Computed values

RbZnAlF₆ (space group Pnma)
functional: HSE06
computed direct gap Eg^dir: 7.65 eV

Na₁₁La₃H₈O₆ (space group Cmmm)
functional: HSE06
computed direct gap Eg^dir: 4.65 eV
density: 3.11 g/cm^3

NH₄TlGe₂Cl₆ (space group Pc)
functional: HSE06
computed direct gap Eg^dir: 3.66 eV

Rb₂ZnGeSe₄ (space group I4̄2m)
functional: HSEsol
computed direct gap Eg^dir: 3.05 eV
bandgap calculated with spin–orbit coupling (SOC): 2.52 eV
density: 4.73 g/cm^3
energy above the convex hull of competing phases: 21 meV/atom

aluminum monotelluride (space group C2/m)
functional: r²SCAN+rVV10
computed direct gap Eg^dir: 1.62 eV

KNaSi10O21 (space group P2/c)
functional: r²SCAN+rVV10
computed direct gap Eg^dir: 5.29 eV

Lu₃TaO₇ (space group P1)
functional: HSE06
computed direct gap Eg^dir: 5.14 eV
density: 9.85 g/cm^3
energy above the convex hull of competing phases: 15 meV/atom

InAlO₃ (space group Pnma)
functional: HSE06
computed direct gap Eg^dir: 4.40 eV
bandgap calculated with spin–orbit coupling (SOC): 4.40 eV
density: 5.32 g/cm^3
energy above the convex hull of competing phases: 9 meV/atom

Ca₂ZrO₃ (space group P6₃/mmc)
functional: r²SCANh
computed direct gap Eg^dir: 1.46 eV
bandgap calculated with spin–orbit coupling (SOC): 1.20 eV
density: 4.73 g/cm^3
energy above the convex hull of competing phases: 88 meV/atom

La₃Sb₂N (space group Pnma)
functional: HSE06
computed direct gap Eg^dir: 0.18 eV
bandgap calculated with spin–orbit coupling (SOC): 0.12 eV

NaCa12BiSn4Te18 (space group P4/mmm)
functional: HSE06
computed direct gap Eg^dir: 0.69 eV

Ac₃SbP₂ (space group Immm)
functional: HSE06
computed direct gap Eg^dir: 0.52 eV
bandgap calculated with spin–orbit coupling (SOC): 0.00 eV

Zr₁₂SnTa₂W₂O₃₆ (space group C2)
functional: HSE06
computed direct gap Eg^dir: 3.00 eV

Cd₄Al₆O₁₃ (space group Iba2)
functional: HSE06
computed direct gap Eg^dir: 3.15 eV
bandgap calculated with spin–orbit coupling (SOC): 3.15 eV

Cs₂MgGeTe₂Se₂ (space group Cc)
functional: HSE06+D3
computed direct gap Eg^dir: 2.11 eV
bandgap calculated with spin–orbit coupling (SOC): 1.98 eV
density: 4.55 g/cm^3
energy above the convex hull of competing phases: 40 meV/atom

Li₅NbO₅ (space group C2/m)
functional: HSE06
computed direct gap Eg^dir: 4.77 eV
bandgap calculated with spin–orbit coupling (SOC): 4.63 eV